Calculated properties

## BiO6SbZn2 (R-3), neutral Vac_Zn center, 40-atom cell, from the pure elements
HSE06 results
remark: doubtful: it includes the strain energy of another functional's geometry
defect formation energy: 5.68 eV

## ordered Ga0.5Al0.5Sb (I-42d), As_Sb center, 1 in 16
MVS results
computed widest gap near the Fermi level: 1.564 eV
computed gap between filled and empty levels: 1.564 eV

## ε-OTi, Ag_Ti center (3-fold site), 1 in 18
r2SCAN+SOC results
density of states within about 0.4 eV of the Fermi level: 0.265 states/eV per atom

## full-Heusler Co2GaMn
PBEsol results
density of states within about 0.4 eV of the Fermi level: 0.703 states/eV per atom
spin polarisation near the Fermi level: 59.54 %
largest spin moment on one atom: 2.643 μB
expt.: ordered moment = 3 μB (L21, for Mn)

## Cu2La2O5 (Pbam)
r2SCAN+D3(BJ) results
density of states within about 0.4 eV of the Fermi level: 0.237 states/eV per atom

## AlCu3S4 (I-42m), neutral Al_Cu center (site 1 of 2), 40-atom cell, from the pure elements
optB88-vdW results
remark: doubtful: it includes the strain energy of another functional's geometry
defect formation energy: -2.74 eV

## Ca4Ga3Mg (P4/mmm), Ge_Ga center (site 1 of 3), 1 in 12
HSE06 results
substitution energy: -0.25 eV

## CaPt3Al2 (P6/mmm), neutral Ca interstitial, 36-atom cell
BEEF-vdW results
density of states within about 0.4 eV of the Fermi level: 0.297 states/eV per atom